Calculated properties

When Zr4Mo (I4/m) is calculated with PBEsol, the shear elastic modulus is 39 GPa and the tensile modulus is 104 GPa. When rhombohedral GaAlF6 (R-3, no. 148) is calculated with r2SCAN, the shear elastic modulus is 59 GPa and the tensile modulus is 123 GPa. We ran r2SCAN, quasi-harmonic to first order on Mn4Co4SbAs3 (P-43m) and found that its αV/3 at room temperature (r2SCAN) is 12.8 ppm/°C, its average linear thermal expansion coefficient from 300 to 1000 K calculated with r2SCAN is 13.8 ppm/°C, its r2SCAN-calculated mean Grüneisen constant at room temperature is 1.63 and its thermal pressure coefficient αK_T at room temperature calculated with r²SCAN is 4.29 MPa/K. When hexagonal LiCa3Al6O12 (P63mc, no. 186) is calculated with r2SCAN, the calculated band gap is 0.00 eV. We ran r2SCAN on MoTc6Ni (P-6m2) and found that its calculated band gap is 0.00 eV. We ran r2SCAN on Pb2In2S5 (C2/m) (remark: without LO-TO splitting) and found that its top zone-centre optical mode is 293 cm⁻¹. We ran r2SCAN+rVV10 on the (110) surface of MgGa2SiAs4 (Pmn21) and found that its E_surf is 0.71 J/m². When TiFe4CoAl2 (R3m) is calculated with r2SCAN, the D_calc is 6.43 g/cm³, the energy relative to the most stable decomposition products is 98 meV per atom, the crystal binding energy relative to isolated atoms is 4.64 eV atom⁻¹ and the N(EF) is 0.76 per eV per atom. We ran r2SCAN+rVV10 on cubic BaSrAuAs (F-43m, no. 216) and found that its volume per atom is 29.1 A^3/atom. When orthorhombic Co4Cr2O9 (Pbcn, no. 60) is calculated with r2SCAN, the shear elastic modulus is 153 GPa and the tensile modulus is 386 GPa. We ran HSEsol on tetragonal LiBiSe2 (P41212, no. 92) and found that its calculated band gap is 0.84 eV. We ran PBEsol, with HSE06's band energies on rhombohedral InS (R3m, no. 160) (carriers: electrons) and found that its share of electron resistivity from LA and TA phonon scattering (nearest 5%) is 5 % and its conduction-band density-of-states mass from the HSE06 band structure is 0.18 m_0.